DFT results

We ran BSE on r²SCAN on LuBi₂O₄Cl (P4/mmm) and found that its linear dichroism at the Cl 1s absorption edge is 0.08 Mb and its BSE core-exciton binding energy of the first Cl K-edge peak is -2.2 eV.

We ran r²SCAN+rVV10 on Cs₂RbAg₃P₂ (R-3m) and found that its maximum directional lattice thermal conductivity at 300 K from the Boltzmann transport equation with r2SCAN is 0.53 W m-1 K-1.